Simulation summary

According to RPBE on r2SCAN+rVV10 geometries, a short-circuited Ru(0001)/Hf0.5Zr0.5O2(111)/Ru(0001) capacitor with a polar Pca2_1 film (6 cation planes thick, ordered alloy, hcp Ru strained to fit the film, abrupt single-domain model, polarization counted from cubic fluorite, polarized from bottom to top, with one added O atom just above cation plane 1 from the bottom (by its place in the cubic fluorite), one per 45 Å², neutral cell) (remark: not checked against measurements; the defect is spread over several sites) has a formation energy of the added O (relative to O2 at 0 K, uncorrected) of -1.19 eV.